First-principles data

## ordered Cd₀.₂₅Zn₀.₇₅S (No. 38), +1.6% biaxial strain parallel to (001), zero out-of-plane strain
LDA results
total energy per atom referenced to zero strain: 4.692 meV atom⁻¹
mean biaxial stress (tension positive): 2.545 GPa

## ZrAl3-type Pd3In (I4/mmm), -2% biaxial strain in the (100) plane
r2SCAN results
total energy per atom referenced to zero strain: 8.594 meV atom⁻¹
mean biaxial stress (tension positive): -4.434 GPa